DFT results

## Sn_P point defect in unsupported 1L black phosphorus
rev-vdW-DF2 results
lowest-energy charge state for a mid-gap Fermi level: 0.00 e

## a-Si3N4 with 4.3 NH2/nm² and 4.3 NH/nm², (dimethylamino)trimethylsilane adsorbed, lateral cell area: 1.16 nm²
ωB97M-V//r²SCAN+rVV10 results
remark: not checked against measurements; one patch of a glass that a learned potential made; the slab has a lower form
energy of molecular adsorption, with negative values meaning bound: -0.79 eV

## underdense amorphous InGaZnO4 of density 4.75 g/cm³, In atom (bonded to 6 O; 3.81 Å from the defect) at an O vacancy holding one H (charge +1; as H on metal; the missing O was bonded to 2 Ga and 1 Zn; nearest metals Ga at 1.7 Å, Ga at 1.9 Å, Zn at 2.3 Å, Ga at 3.6 Å and In at 3.8 Å)
HSE06 on r²SCAN geometries results
remark: such values missed their lab check, which had only other elements; a learned potential made the glass
¹¹⁵In NMR quadrupolar coupling parameter C_Q: -248 MHz

## amorphous In-Ga-Zn oxide (In:Ga:Zn = 2:1:1), O atom (bonded to 3 In and 1 Ga; 3.42 Å from the defect) at an O vacancy holding one H (charge +1; as H on metal; the missing O was bonded to 2 In and 2 Zn; nearest metals Zn at 2.0 Å, In at 2.2 Å, In at 2.2 Å, Zn at 2.5 Å and Zn at 3.5 Å)
LAK on r²SCAN geometries results
remark: such values missed their lab check; a learned potential made the glass
nuclear quadrupole coupling constant C_Q of ¹⁷O: -3.27 MHz

## freestanding (111) film of cubic-phase CeO2 (fluorite, space group Fm-3m) with a thickness of 5 cation layers, H2O adsorbed on both faces, 5 per 51 Å² on each
r²SCAN+rVV10 results
remark: not checked against measurements; some molecules are loosely bound and turn easily; sensitive to the arrangement of H; the k-mesh can miss a band edge
average ionization potential of the two surfaces: 6.20 eV
Eea averaged over the two sides: 4.10 eV
calculated E_gap (counting any surface states): 2.10 eV

## gaseous ScBr, name: scandium monobromide
ωB97M-V//ωB97X-D3(BJ) results
remark: a ground state's spin is unsure
weight of Sc-centered 4s orbitals in the vertical-ionization hole orbital: 81 %
weight of Sc-centered 3d orbitals in the vertical-ionization hole orbital: 6 %
residual weight of the vertically ionized orbital after projecting out the occupied free-atom shells: 10 %
r.m.s. radius of the orbital that loses an electron on vertical ionisation: 2.0 Å

## cobalt monosilicide (CoSi) in No. 198, interstitial F atom, p(HF) = p(H2) = 1 bar, assuming no compound formation
DFT-r2SCAN results
remark: not checked against measurements
log10 of the fluorine solubility (atoms per host atom) at 100 °C: -80.8
log10 of the fluorine solubility (atoms per host atom) at 400 °C: -46.9
log10 of the fluorine solubility (atoms per host atom) at 800 °C: -31.0

## Si(111)–SiO2 interface, O atom (bonded to 2 Si at 1.63 to 1.66 Å with an angle of 140°; 3.9 Å from the defect's centre; 0.8 Å into the amorphous SiO2 from the interface) at a Si dangling bond (backed by three Si, a centre of the Pb family) (charge 0; spin moment 1 μB; 0.9 Å into the Si from the interface) in a stack
r²SCAN ΔSCF on HSE06 geometries results
remark: atoms' shifts narrowly missed their lab check; one small model of the interface; the mean of any spin-split line
O 1s BE shift vs. the same atom without the defect: -0.02 eV

## gaseous Rh(OMe)3⁻, doublet, anion of: trimethoxorhodium
ωB97X-D3(BJ) results
q_Hirshfeld(Rh): 0.33 e
Hirshfeld charge of the least positive methoxo (OCH₃) ligand: -0.46 e
most positive Hirshfeld partial charge on a single methoxide ligand: -0.41 e
Hirshfeld spin on Rh: 0.80
minimum Hirshfeld α − β electron population of a single OMe ligand: -0.01
maximum Hirshfeld α − β electron population of a single OMe ligand: 0.10

## the second intermediate in the aqueous cleavage of the Si-N bond of Si(NH2)3-NHSi(NH2)3 (a cluster model of silicon nitride) by OH⁻, 3 further explicit waters, etchant at 1 mol/L, associative path; at this point: adduct
B3LYP-D4/C-PCM results
Si–N(leaving group) distance: 1.760 Å
interatomic distance between Si and O in the new bond: 1.742 Å
∠(new bond, bond to LG): 96 degrees

## palladium monosilicide (PdSi) in No. 62, slip on (101) with slip vector [010], slip between adjacent atomic layers 1.55 Å apart, cell setting with b < a < c
DFT-r2SCAN results
remark: not checked against measurements
unstable SFE with both in-plane and out-of-plane relaxation: 972 mJ/m²
fraction of the full slip at which the generalized stacking fault energy peaks, also relaxed laterally: 0.5

## HCl adsorbed on OH-terminated 4H-SiC(0001), with one OH on each top Si atom, adsorbed without dissociation, 1.02/nm²
r²SCAN+rVV10 results
remark: an idealized termination
min. d(H···O), H-bond with the adsorbed molecule's Cl-H as the donor: 1.73 Å
largest Δd(Cl-H) on adsorption: 0.035 Å